Crystal	Space group	System	Method	Result
ordered Mg0.5Zn0.5Se	R-3m	+2% uniaxial strain parallel to [0001]	PET-OMat-S (machine-learned potential)	energy relative to the unstrained cell 2.203 meV/atom; uniaxial stress, positive in tension 1.806 GPa
HfSnS2Se2	-	2D sheet, uniaxially strained in-plane by +1.5%, normal to a shortest lattice vector	DFT (PBEsol)	energy relative to the unstrained cell 1.568 meV/atom; uniaxial stress, positive in tension 0.819 N/m
TiMoAlC	P-3m1	(0001) in-plane biaxial strain of +3%	PET-OMat-S (machine-learned potential)	energy relative to the unstrained cell 23.46 meV/atom; mean in-plane stress, positive in tension 8.696 GPa
alpha-cristobalite SiO2	-	(100) in-plane biaxial strain of +1%	non-SCC DFTB (tight binding)	energy relative to the unstrained cell 0.397 meV/atom; mean in-plane stress, positive in tension 0.476 GPa